Simulation summary

Ga2Sc2La [I4/mmm, no. 139]; r2SCAN; shear elastic modulus: 37.0 GPa; Young's modulus: 93.5 GPa; Poisson ratio (ν): 0.26; density ρ: 5.04 g/cm^3; inverse volume compressibility: 65.8 GPa; elastic anisotropy (universal index): 0.97